DFT results

| compound | space group | functional | result |
|---|---|---|---|
| Sr2LuRhO6 | P2_1/c | DFT (r2SCAN) | site-projected magnetic moment of Rh 0.92 μB |
| MoICl3 | Cc | r2SCAN+U+rVV10 | modulus of the Mo atomic spin moment with SO coupling 1.89 μB; modulus of the I atomic spin moment with SO coupling 0.38 μB; spin contribution to the total magnetic moment with SOC 2.05 μB per formula unit |
| Y2Ni3PdSi4 | P-4m2 | DFT (r2SCAN) | n(Si 3p) per atom summed over filled states 3.0; Si 3p-band center vs. E_F (occupied states) -3.67 eV |
| Ni4GeB | C2/c | DFT (r2SCAN) | n(Ni 3d) per atom summed over filled states 8.9; Ni 3d-band center vs. E_F (occupied states) -2.20 eV; n(Ge 4s) per atom summed over filled states 1.4; Ge 4s-band center vs. E_F (occupied states) -10.05 eV; n(Ge 4p) per atom summed over filled states 3.2; Ge 4p-band center vs. E_F (occupied states) -4.71 eV |